With PBEsol, we obtain for Ba<sub>2</sub>TlRbBr<sub>6</sub> (No. 146) a G<sub>Hill</sub> of 3.88 GPa, an isotropic Young's modulus in the Voigt–Reuss–Hill (VRH) scheme of 10.74 GPa, an elastic stiffness constant C<sub>11</sub> of 24.65 GPa, an elastic stiffness constant C<sub>12</sub> of 17.18 GPa and an elastic stiffness constant C<sub>13</sub> of 12.94 GPa.
With MACE-MPA-0 (machine-learned potential), we obtain for Li2CdGeSe2S2 (P1) a G<sub>Hill</sub> of 14.84 GPa, an isotropic Young's modulus in the Voigt–Reuss–Hill (VRH) scheme of 38.47 GPa, a VRH Poisson's ratio of 0.296, a polycrystalline longitudinal elastic wave velocity v<sub>l</sub> of 3.745 km/s, a transverse acoustic velocity v<sub>T</sub> in polycrystalline form of 2.017 km/s and a Debye temperature (elastic) of 232.6 K.
With PBEsol, we obtain for RuCa<sub>2</sub>H<sub>6</sub> (No. 225) a G<sub>Hill</sub> of 43.97 GPa, an isotropic Young's modulus in the Voigt–Reuss–Hill (VRH) scheme of 106.4 GPa, an elastic stiffness constant C<sub>11</sub> of 129.4 GPa, an elastic stiffness constant C<sub>12</sub> of 26.97 GPa and an elastic stiffness constant C<sub>44</sub> of 39.72 GPa.
With MACE-MPA-0 (machine-learned potential), we obtain for AlSc<sub>2</sub>Y<sub>3</sub>N<sub>6</sub> (No. 12) a G<sub>Hill</sub> of 113.7 GPa, an isotropic Young's modulus in the Voigt–Reuss–Hill (VRH) scheme of 282.4 GPa, a VRH Poisson's ratio of 0.242, a polycrystalline longitudinal elastic wave velocity v<sub>l</sub> of 8.118 km/s, a transverse acoustic velocity v<sub>T</sub> in polycrystalline form of 4.739 km/s and a Debye temperature (elastic) of 669.3 K.
With PBEsol, we obtain for Sr4As2N (I4/mmm) a G<sub>Hill</sub> of 24.50 GPa, an isotropic Young's modulus in the Voigt–Reuss–Hill (VRH) scheme of 62.50 GPa, an elastic stiffness constant C<sub>11</sub> of 75.60 GPa, an elastic stiffness constant C<sub>12</sub> of 30.24 GPa, an elastic stiffness constant C<sub>13</sub> of 29.17 GPa and an elastic stiffness constant C<sub>33</sub> of 90.08 GPa.
Calculations on CdLiRbF<sub>6</sub> (No. 149) with PET-MAD-S 1.6 (machine-learned potential) yield a G<sub>Hill</sub> of 11.41 GPa, an isotropic Young's modulus in the Voigt–Reuss–Hill (VRH) scheme of 29.70 GPa, an elastic stiffness constant C<sub>11</sub> of 41.88 GPa, an elastic stiffness constant C<sub>12</sub> of 19.95 GPa, an elastic stiffness constant C<sub>13</sub> of 15.54 GPa and an elastic stiffness constant C<sub>33</sub> of 39.78 GPa.
Calculations on Ag<sub>3</sub>SF (No. 146) with SevenNet-0 (machine-learned potential) yield a G<sub>Hill</sub> of 7.99 GPa, an isotropic Young's modulus in the Voigt–Reuss–Hill (VRH) scheme of 22.47 GPa, an elastic stiffness constant C<sub>11</sub> of 49.58 GPa, an elastic stiffness constant C<sub>12</sub> of 32.92 GPa, an elastic stiffness constant C<sub>13</sub> of 34.64 GPa and an elastic stiffness constant C<sub>33</sub> of 55.86 GPa.
Calculations on PbAgCuSrSSe<sub>3</sub> (No. 1) with PBEsol yield a G<sub>Hill</sub> of 13.26 GPa, an isotropic Young's modulus in the Voigt–Reuss–Hill (VRH) scheme of 35.53 GPa, a VRH Poisson's ratio of 0.340, a polycrystalline longitudinal elastic wave velocity v<sub>l</sub> of 2.967 km/s, a transverse acoustic velocity v<sub>T</sub> in polycrystalline form of 1.461 km/s and a Debye temperature (elastic) of 168.0 K.
Calculations on Al<sub>2</sub>Ru (No. 139) with r²SCAN yield a G<sub>Hill</sub> of 137.1 GPa, an isotropic Young's modulus in the Voigt–Reuss–Hill (VRH) scheme of 329.9 GPa, an elastic stiffness constant C<sub>11</sub> of 326.1 GPa, an elastic stiffness constant C<sub>12</sub> of 116.5 GPa, an elastic stiffness constant C<sub>13</sub> of 119.6 GPa and an elastic stiffness constant C<sub>33</sub> of 302.2 GPa.
Calculations on InAl3P3As (Pmm2) with PBEsol yield a G<sub>Hill</sub> of 40.20 GPa, an isotropic Young's modulus in the Voigt–Reuss–Hill (VRH) scheme of 102.9 GPa, a VRH Poisson's ratio of 0.280, a theoretical Vickers hardness (H<sub>v</sub>, empirical model) of 6.071 GPa and a polycrystalline longitudinal elastic wave velocity v<sub>l</sub> of 6.222 km/s.
Calculations on ordered PbS<sub>0.5</sub>Se<sub>0.25</sub>Te<sub>0.25</sub> (No. 160) with MACE-MPA-0 (machine-learned potential) yield a G<sub>Hill</sub> of 21.91 GPa, an isotropic Young's modulus in the Voigt–Reuss–Hill (VRH) scheme of 56.41 GPa, an elastic stiffness constant C<sub>11</sub> of 71.64 GPa, an elastic stiffness constant C<sub>12</sub> of 26.41 GPa, an elastic stiffness constant C<sub>13</sub> of 34.66 GPa and an elastic stiffness constant C<sub>33</sub> of 62.57 GPa.
With MACE-MPA-0 (machine-learned potential), we obtain for AlCa<sub>2</sub>AsO<sub>6</sub> (No. 225) a G<sub>Hill</sub> of 119.6 GPa, an isotropic Young's modulus in the Voigt–Reuss–Hill (VRH) scheme of 288.1 GPa, an elastic stiffness constant C<sub>11</sub> of 277.6 GPa, an elastic stiffness constant C<sub>12</sub> of 105.3 GPa, an elastic stiffness constant C<sub>44</sub> of 148.9 GPa and a VRH Poisson's ratio of 0.205.
Calculations on Sn<sub>3</sub>RhIr<sub>2</sub>Mg<sub>3</sub> (No. 189) with PET-OMAD-S (machine-learned potential) yield a G<sub>Hill</sub> of 53.20 GPa, an isotropic Young's modulus in the Voigt–Reuss–Hill (VRH) scheme of 139.1 GPa, an elastic stiffness constant C<sub>11</sub> of 209.3 GPa, an elastic stiffness constant C<sub>12</sub> of 111.8 GPa, an elastic stiffness constant C<sub>13</sub> of 82.73 GPa and an elastic stiffness constant C<sub>33</sub> of 141.6 GPa.
With PET-OMAD-S (machine-learned potential), we obtain for ilmenite-type TiMgO<sub>3</sub> a G<sub>Hill</sub> of 87.72 GPa, an isotropic Young's modulus in the Voigt–Reuss–Hill (VRH) scheme of 224.2 GPa, an elastic stiffness constant C<sub>11</sub> of 321.2 GPa, an elastic stiffness constant C<sub>12</sub> of 140.0 GPa, an elastic stiffness constant C<sub>13</sub> of 90.21 GPa and an elastic stiffness constant C<sub>33</sub> of 253.4 GPa.
Calculations on AgGaSnS4 (I-4) with PET-OMAD-S (machine-learned potential) yield a G<sub>Hill</sub> of 17.86 GPa, an isotropic Young's modulus in the Voigt–Reuss–Hill (VRH) scheme of 45.53 GPa, an elastic stiffness constant C<sub>11</sub> of 46.77 GPa, an elastic stiffness constant C<sub>12</sub> of 21.53 GPa, an elastic stiffness constant C<sub>13</sub> of 29.26 GPa and an elastic stiffness constant C<sub>33</sub> of 53.01 GPa.
With PET-OMat-S (machine-learned potential), we obtain for Zn<sub>3</sub>Hg<sub>2</sub>Mg<sub>2</sub>Te<sub>7</sub> (No. 160) a G<sub>Hill</sub> of 15.21 GPa, an isotropic Young's modulus in the Voigt–Reuss–Hill (VRH) scheme of 40.07 GPa, an elastic stiffness constant C<sub>11</sub> of 59.83 GPa, an elastic stiffness constant C<sub>12</sub> of 25.94 GPa, an elastic stiffness constant C<sub>13</sub> of 22.97 GPa and an elastic stiffness constant C<sub>33</sub> of 65.99 GPa.
With PET-OMAD-S (machine-learned potential), we obtain for Zn4Bi2IBr (I-4) a G<sub>Hill</sub> of 9.84 GPa, an isotropic Young's modulus in the Voigt–Reuss–Hill (VRH) scheme of 26.53 GPa, an elastic stiffness constant C<sub>11</sub> of 36.09 GPa, an elastic stiffness constant C<sub>12</sub> of 26.85 GPa, an elastic stiffness constant C<sub>13</sub> of 23.70 GPa and an elastic stiffness constant C<sub>33</sub> of 41.02 GPa.
Calculations on SnAg<sub>2</sub>Ba<sub>2</sub>As (No. 187) with MACE-MPA-0 (machine-learned potential) yield a G<sub>Hill</sub> of 18.51 GPa, an isotropic Young's modulus in the Voigt–Reuss–Hill (VRH) scheme of 46.72 GPa, an elastic stiffness constant C<sub>11</sub> of 64.04 GPa, an elastic stiffness constant C<sub>12</sub> of 28.67 GPa, an elastic stiffness constant C<sub>13</sub> of 19.21 GPa and an elastic stiffness constant C<sub>33</sub> of 42.40 GPa.
Calculations on Nb<sub>2</sub>SrO<sub>6</sub> (No. 12) with PBEsol yield a G<sub>Hill</sub> of 45.89 GPa, an isotropic Young's modulus in the Voigt–Reuss–Hill (VRH) scheme of 118.5 GPa, a VRH Poisson's ratio of 0.291, a polycrystalline longitudinal elastic wave velocity v<sub>l</sub> of 5.767 km/s and a transverse acoustic velocity v<sub>T</sub> in polycrystalline form of 3.128 km/s.
With MACE-MPA-0+D3(BJ) (machine-learned potential), we obtain for BiInTl<sub>3</sub>Ba<sub>4</sub>As<sub>3</sub> (No. 8) a G<sub>Hill</sub> of 17.86 GPa, an isotropic Young's modulus in the Voigt–Reuss–Hill (VRH) scheme of 45.38 GPa, a largest normal-mode wavenumber at the simulation cell's Brillouin-zone center of 131.5 1/cm, a Ba<sub>4</sub>Tl<sub>3</sub>InAs<sub>4</sub>–Ba<sub>4</sub>Tl<sub>3</sub>InBi<sub>4</sub> mixing energy (Cm endmembers as reference) of 11.85 meV per atom, a VRH Poisson's ratio of 0.271 and a polycrystalline longitudinal elastic wave velocity v<sub>l</sub> of 2.878 km/s.
Calculations on BiCsS<sub>2</sub> (No. 166) with PET-OMat-S (machine-learned potential) yield a G<sub>Hill</sub> of 21.08 GPa, an isotropic Young's modulus in the Voigt–Reuss–Hill (VRH) scheme of 53.06 GPa, an elastic stiffness constant C<sub>11</sub> of 65.29 GPa, an elastic stiffness constant C<sub>12</sub> of 17.67 GPa, an elastic stiffness constant C<sub>13</sub> of 24.31 GPa and an elastic stiffness constant C<sub>33</sub> of 66.81 GPa.
Calculations on Zn<sub>4</sub>CdBeS<sub>2</sub>TeSe<sub>3</sub> (No. 1) with MACE-MPA-0+D3(BJ) (machine-learned potential) yield a G<sub>Hill</sub> of 25.12 GPa, an isotropic Young's modulus in the Voigt–Reuss–Hill (VRH) scheme of 66.53 GPa, a largest normal-mode wavenumber at the simulation cell's Brillouin-zone center of 476.9 1/cm, a Be<sub>2</sub>Zn<sub>4</sub>S<sub>2</sub>TeSe<sub>3</sub>–Cd<sub>2</sub>Zn<sub>4</sub>S<sub>2</sub>TeSe<sub>3</sub> mixing energy (C2 endmembers as reference) of -6.447 meV per atom, a VRH Poisson's ratio of 0.324 and a polycrystalline longitudinal elastic wave velocity v<sub>l</sub> of 4.376 km/s.
With MACE-MPA-0 (machine-learned potential), we obtain for TaNbW2 (Imm2) a G<sub>Hill</sub> of 94.10 GPa, an isotropic Young's modulus in the Voigt–Reuss–Hill (VRH) scheme of 253.9 GPa, a VRH Poisson's ratio of 0.349, a polycrystalline longitudinal elastic wave velocity v<sub>l</sub> of 5.097 km/s, a transverse acoustic velocity v<sub>T</sub> in polycrystalline form of 2.453 km/s and a Debye temperature (elastic) of 319.1 K.
Calculations on K<sub>4</sub>Na<sub>2</sub>AsBi (No. 187) with PBEsol yield a G<sub>Hill</sub> of 9.30 GPa, an isotropic Young's modulus in the Voigt–Reuss–Hill (VRH) scheme of 23.16 GPa, an elastic stiffness constant C<sub>11</sub> of 30.09 GPa, an elastic stiffness constant C<sub>12</sub> of 10.93 GPa, an elastic stiffness constant C<sub>13</sub> of 6.79 GPa and an elastic stiffness constant C<sub>33</sub> of 27.56 GPa.